First-principles data

Crystal & Case & Functional & Result \\
\hline
free pair of neutral lutetium and mercury atoms & lowest electronic state found & scalar-relativistic r²SCAN & energy of the next electron configuration found above the lowest (2.8 Å apart) 0.33 eV \\
free pair of neutral lutetium and lead atoms & lowest electronic state found & scalar-relativistic r²SCAN & energy of the next electron configuration found above the lowest (0.45 Å apart) 0.10 eV; energy of the next electron configuration found above the lowest (0.6 Å apart) 0.64 eV; energy of the next electron configuration found above the lowest (0.7 Å apart) 0.04 eV; energy of the next electron configuration found above the lowest (0.8 Å apart) 0.03 eV; energy of the next electron configuration found above the lowest (0.9 Å apart) 0.12 eV; energy of the next electron configuration found above the lowest (1 Å apart) 0.25 eV \\